Calculated properties

[r²SCAN ΔSCF on r²SCAN+rVV10 geometries] OH/H2O-terminated AlN(0001) (3:1, one adsorbate on each top Al atom), O atom (in C2H3O2; bonded to C, and to Al of the surface) of reacted acetic acid (split into C2H3O2 (on Al) and H (on O)), adsorbate coverage of 1.00 per nm² (remark: its lab check passed, but had no case like this; the slab has an unscreened polarization field; the surface is metastable, as it has a lower form; the slab's own field lowers the top's lines by roughly 0.55 eV against the substrate's; other products may be lower): O 1s core ionization energy (relative to the vacuum level of the surface with no adsorbate, calibrated using one experimental peak) = 537.33 eV
[DFT (r2SCAN)] 4H-carborundum, silicon–silicon defect pair (Si_C–Si_C), 4H polytype, charge +1, Cs symmetry, local vibrational mode: the 2nd highest of 3, in a phonon gap: polar angle θ of the displacement relative to c (defect Si) = 45 °
[r²SCAN+rVV10] clean Ru(0001), gain peak (mostly the antisymmetric deformation of CH3 bonded to N) in the infrared difference spectrum (after less before, reacting groups only, field normal to the surface, 20 cm-1 line width) of the step NMe2* → MeN=CH2* + H* (earlier: NMe2 is adsorbed alone), cell area 1.0 nm² (remark: not checked against measurements; the product may have lower forms): IR intensity gain per cell, expressed as a single line of equal peak height = 2.9 km/mol
[HSE06 (partly with r²SCAN force constants) + T-matrix and Boltzmann transport] zinc-blende GeSi, substitutional cobalt on the germanium site, modeled as ordered, uncharged defect, 1 unpaired e⁻ (remark: the same calculation in r2SCAN missed its lab check; leaves out scattering by the defect's spin or reorientation; rough, as its electronic state depends on the k-points; the real, disordered material conducts heat much less well): lattice contribution to the thermal conductivity at room temperature with 1 × 10¹⁷ defects per cm³ = 130 W/m-K, lattice thermal conductivity κL (300 K, 1e18 defects/cm³) = 115 W/m-K, κL at room temperature with 1 × 10¹⁹ defects/cm³ = 79.4 W/m-K, kph (300 K, defect conc. 1e20 cm⁻³) = 32.7 W/m-K, lattice thermal conductivity at room temperature for a defect concentration of 1 × 10²¹ cm⁻³ = 9.25 W/m-K